Compound & Space group & Case & Method & Remark & Formation energy with the Fermi level at midgap [eV] & Ground-state defect charge for E_F − E_V = E_g/2 [e] \\
\hline
ordered Hf0.5Zr0.5O2 & P-1 & Sr substitutional on Zr, ordered alloy, chemical potentials referenced to the elemental phases & rev-vdW-DF2 with HSE06 band edges & not checked against measurements & 4.33 & -2 \\
InAl3As4 & P-43m & interstitial Li, an ordered alloy, with the pure elements as reservoirs & r2SCAN with HSE06 band edges & a lower state may be missing; not checked against measurements & -0.46 & 1 \\
ordered GeSe0.75S0.25 & P-1 & Co substitutional on Ge, chemically ordered alloy, 2i position bonded to 1 sulfur and 2 selenium atoms at 2.53 Å on average, referenced to the pure elemental phases & rev-vdW-DF2 with HSE06 band edges & not checked against measurements & 1.26 & -1 \\
BiSbTe3 & P2/m & Re substitutional on Bi, ordered alloy, chemical potentials referenced to the elemental phases & r2SCAN+rVV10 with HSE06 band edges & an unsure finite-size correction; not checked against measurements & 2.12 & 1 \\
quartz-type GeO2 & - & Ag in an interstitial position, using elemental reference phases for the atomic chemical potentials & r2SCAN with HSE06 band edges & a lower state may be missing; not checked against measurements & 0.86 & 1 \\
ordered In0.75Al0.25As & P-43m & Pb substitutional on Al, ordered alloy, chemical potentials referenced to the elemental phases & rev-vdW-DF2 with HSE06 band edges & not checked against measurements & 1.65 & 1 \\
α-GeSe & Pnma & Te substitutional on Se, using elemental reference phases for the atomic chemical potentials & r2SCAN+rVV10 with HSE06 band edges & not checked against measurements & 0.53 & 0.00 \\
tellurobismuthite (Bi2Te3) & - & S substitutional on Te, 6c site, nearest neighbors 3 Bi + 2 Te, mean bond length 3.36 Å, elemental reservoirs with Δμ = 0 & rev-vdW-DF2 with HSE06 band edges & not checked against measurements & -0.06 & 0.00 \\